Computed values

| Formula | Space group | Case | Functional | Remark | Result | observed |
|---|---|---|---|---|---|---|
| cubic perovskite KSnI3 | Pm-3m | at 8 GPa | LDA | doubtful: the k-mesh, or the interpolation on it, may be too coarse; without LO-TO splitting | maximum zone-center phonon frequency (no LO-TO splitting) 160 cm⁻¹ | - |
| rhombohedral tungsten disulphide | - | -2.25% biaxial strain in the (0001) plane | GFN1-xTB (tight binding) | - | calculated VBM–CBM gap 1.8 eV | unstrained WS2 (3R, R3m): optical gap = 2.07 eV |
| LuNbO2 | R-3m | - | PBEsol | - | electronic DOS in a window of about ±0.2 eV centered on the Fermi energy 0.398 states/eV per atom; mean Fermi speed 6.122 10⁵ m/s | - |
| Pb2OTe | No. 166 | - | PBE | doubtful | electronic DOS in a window of about ±0.2 eV centered on the Fermi energy 0.024 states/eV per atom | - |
| ordered HgSe0.5Te0.5 | No. 166 | on the lattice of Cd2SeTe | LDA | - | electronic DOS in a window of about ±0.2 eV centered on the Fermi energy 0.560 states/eV per atom; mean Fermi speed 6.828 10⁵ m/s | - |
| RhSn | P63/mmc | - | r2SCAN | - | electronic density of states at the Fermi level N(EF) 0.332 states/eV per atom; mean Fermi speed 8.594 10⁵ m/s | - |
| HfSn3O6 | P4/mmm | at 4 GPa | optB88-vdW | - | calculated Eg (direct) 1.957 eV | - |
| AgCd2CCl | Imma | Ima2 order | PET-OMAD-S (machine-learned potential) | - | VRH shear modulus G 26.88 GPa; E_VRH 72.75 GPa; max. Γ phonon freq. (computed cell) 516.6 cm⁻¹; relative energy vs. P4mm ordering -6.879 meV atom⁻¹; isotropic Poisson ratio (VRH) 0.353; aggregate compressional wave velocity VP 4.089 km s⁻¹ | - |